First-principles data

Q: What does transition-state theory with Eckart tunneling on PBE0-D3(BJ)//ωB97X-D3(BJ) (ωB97X-V for some structures) give for WOCl4 + SiH4 → WO(SiH3)Cl3 + HCl (silylation, gas phase) (remark: not checked against measurements)?
A: The log10 of the high-pressure-limit rate constant (cm³ molecule⁻¹ s⁻¹) at 100 °C is -29.2, the log10 of the high-pressure-limit rate constant (cm³ molecule⁻¹ s⁻¹) at 200 °C is -25.7, the log10 of the high-pressure-limit rate constant (cm³ molecule⁻¹ s⁻¹) at 300 °C is -23.4 and the log10 of the high-pressure-limit rate constant (cm³ molecule⁻¹ s⁻¹) at 400 °C is -21.7.